Computed values

[r2SCAN on HSE06 geometries] O1 Zn1, H-Cu pair (H_i–Cu_Zn), charge +1, spin 1/2, about Cs symmetry, nucleus: Cu with 3 O at 1.84 to 1.90 Å and 1 H at 1.99 Å, part of the defect and with the most spin (remark: transition-metal guests' couplings missed their lab check; much of the isotropic part may be the PAW potential's error; the orbital term is left out, and may be large): isotropic ⁶³Cu hyperfine coupling a = -190 MHz
[r2SCAN on HSE06 geometries] anatase TiO2, Cu incorporated on the Ti sublattice, charge 0, spin 3/2, about C2v symmetry, nucleus: Cu with 6 O at 1.96 to 2.02 Å, part of the defect and with the most spin (remark: transition-metal guests' couplings missed their lab check; a lower, rearranged state exists; much of the isotropic part may be the PAW potential's error; the orbital term is left out, and may be large): isotropic ⁶³Cu hyperfine coupling a = -169 MHz
[PBEsol on HSE06 geometries] α-Al2O3 (R-3c, rhombohedral), Cu incorporated on the Al sublattice, charge -1, spin 1/2, about C1 symmetry, nucleus: Cu with 6 O at 1.92 to 2.16 Å, part of the defect and with the most spin (remark: transition-metal guests' couplings missed their lab check; much of the isotropic part may be the PAW potential's error; the orbital term is left out, and may be large): isotropic ⁶³Cu hyperfine coupling a = -182 MHz
[PBEsol on HSE06 geometries] monoclinic HfO2, Cu incorporated on the Hf sublattice, charge 0, spin 1/2, about C1 symmetry, nucleus: Cu with 4 O at 1.81 to 1.89 Å, part of the defect, 3.06 Å from the atom with the most spin (remark: transition-metal guests' couplings missed their lab check; a lower, rearranged state exists): isotropic ⁶³Cu hyperfine coupling a = 0.79 MHz, axial ⁶³Cu hyperfine coupling b (A∥ = a + 2b) = 2.26 MHz
[DD-PBE0 on HSE06 geometries] C (Fd-3m, cubic), substitutional Cu atom, charge 0, spin 3/2, about Td symmetry, nucleus: Cu with 4 C at 1.79 Å, part of the defect and with the most spin (remark: transition-metal guests' couplings missed their lab check; much of the isotropic part may be the PAW potential's error; the orbital term is left out, and may be large): isotropic ⁶³Cu hyperfine coupling a = -144 MHz
[r2SCAN on HSE06 geometries] α-quartz SiO2, Cu-C pair (Cu_i–C_Si), charge 0, spin 1/2, about C2 symmetry, nucleus: Cu with 2 O at 1.78 Å and 1 C at 1.91 Å, part of the defect and with the most spin (remark: transition-metal guests' couplings missed their lab check; much of the isotropic part may be the PAW potential's error; the orbital term is left out, and may be large): isotropic ⁶³Cu hyperfine coupling a = -216 MHz